Computed values

compound & space group & system & functional & result \\
\hline
YbLa₄Si₃O₁₃ & P6₃ & - & DFT-r2SCAN & crystal density 5.86 g/cm^3; energy relative to competing phases -29 meV/atom; cohesive energy per atom 6.82 eV atom⁻¹ \\
InWO₄ (indium tungsten oxide) & C2/c & spin-restricted & DFT-r2SCAN & crystal density 7.82 g/cm^3; cohesive energy per atom 5.67 eV atom⁻¹ \\
Hg₂SiTe₄ & I-4 & - & r2SCAN+rVV10 & crystal density 6.96 g/cm^3; energy relative to competing phases -20 meV/atom; cohesive energy per atom 2.48 eV atom⁻¹ \\
PbBiMnO₄ (lead bismuth manganese oxide) & Pbam & - & DFT-r2SCAN & crystal density 7.82 g/cm^3; energy relative to competing phases 36 meV/atom; cohesive energy per atom 4.36 eV atom⁻¹ \\
Ga₄Hf₃Sn₂O₁₆ (gallium hafnium tin oxide) & C2/m & - & DFT-r2SCAN & crystal density 7.21 g/cm^3; energy relative to competing phases 37 meV/atom; cohesive energy per atom 5.91 eV atom⁻¹ \\
IrSi₃As₃ & P2₁ & - & DFT-r2SCAN & crystal density 6.38 g/cm^3; cohesive energy per atom 4.55 eV atom⁻¹ \\
TiSeS & P-3m1 & - & r2SCAN+rVV10 & crystal density 4.25 g/cm^3; energy relative to competing phases -3 meV/atom; cohesive energy per atom 4.98 eV atom⁻¹ \\
TiTa₁₇C₉ (titanium tantalum carbide) & R3m & - & DFT-r2SCAN & crystal density 14.45 g/cm^3; cohesive energy per atom 8.43 eV atom⁻¹; DOS at the Fermi level 0.171 per eV per atom \\
TlMgGa₄O₈ (thallium magnesium gallium oxide) & F-43m & - & DFT-r2SCAN & crystal density 6.63 g/cm^3; energy relative to competing phases 127 meV/atom; cohesive energy per atom 4.63 eV atom⁻¹; DOS at the Fermi level 0.14 per eV per atom \\
Cr₂SiO₅ & P-1 & - & DFT-r2SCAN & crystal density 4.41 g/cm^3; energy relative to competing phases 21 meV/atom; cohesive energy per atom 5.86 eV atom⁻¹ \\
ScMnCo₄Sn₂ intermetallic & I4₁/amd & - & DFT-PBEsol & crystal density 8.76 g/cm^3; DOS at the Fermi level 0.40 per eV per atom \\
InZr₃N₄ (indium zirconium nitride) & R-3m & - & DFT-r2SCAN & crystal density 7.52 g/cm^3; cohesive energy per atom 6.19 eV atom⁻¹; DOS at the Fermi level 0.352 per eV per atom \\
MoReN (molybdenum rhenium nitride) & P6₃mc & - & DFT-PBEsol & crystal density 14.28 g/cm^3; energy relative to competing phases 72 meV/atom; DOS at the Fermi level 0.30 per eV per atom \\
FeRuSi₄ (iron ruthenium silicide) & Cmce & - & DFT-r2SCAN & crystal density 5.70 g/cm^3; energy relative to competing phases 12 meV/atom; cohesive energy per atom 5.35 eV atom⁻¹ \\
Sc6O5N & P4/mmm & - & DFT-r2SCAN & crystal density 4.56 g/cm^3; energy relative to competing phases 66 meV/atom; cohesive energy per atom 6.60 eV atom⁻¹; DOS at the Fermi level 0.35 per eV per atom \\
SrGa₆ intermetallic & P4/mmm & - & DFT-r2SCAN & crystal density 5.11 g/cm^3; cohesive energy per atom 2.74 eV atom⁻¹; DOS at the Fermi level 0.449 per eV per atom \\
BaV₄O₁₁ (barium vanadium oxide) & Cmc2₁ & - & r2SCAN+U & crystal density 3.58 g/cm^3; energy relative to competing phases 94 meV/atom \\
LaAlN₂ (lanthanum aluminum nitride) & P2₁2₁2₁ & - & DFT-PBEsol & crystal density 5.56 g/cm^3; energy relative to competing phases 89 meV/atom \\
GaAl4N5 & R3m & - & DFT-r2SCAN & crystal density 3.88 g/cm^3; energy relative to competing phases 8 meV/atom; cohesive energy per atom 5.54 eV atom⁻¹ \\
Os₂GeSi & P2₁ & - & DFT-r2SCAN & crystal density 14.14 g/cm^3; energy relative to competing phases 99 meV/atom; cohesive energy per atom 6.27 eV atom⁻¹ \\
V₅B₆ (vanadium boride) & Cmmm & - & DFT-r2SCAN & crystal density 5.59 g/cm^3; energy relative to competing phases 4 meV/atom; cohesive energy per atom 6.39 eV atom⁻¹; DOS at the Fermi level 0.34 per eV per atom \\
La₂ThO (lanthanum thorium oxide) & P4/nmm & - & r2SCAN+rVV10 & crystal density 8.61 g/cm^3; energy relative to competing phases 83 meV/atom; cohesive energy per atom 5.93 eV atom⁻¹; DOS at the Fermi level 0.76 per eV per atom \\
Ba₂C₆F₃ & P-3m1 & - & DFT-r2SCAN & crystal density 4.72 g/cm^3; energy relative to competing phases 9 meV/atom; cohesive energy per atom 6.51 eV atom⁻¹; DOS at the Fermi level 0.16 per eV per atom \\
La₃YSn₄O₁₄ (lanthanum yttrium tin oxide) & R-3m & - & DFT-r2SCAN & crystal density 6.63 g/cm^3; energy relative to competing phases 3 meV/atom; cohesive energy per atom 5.94 eV atom⁻¹ \\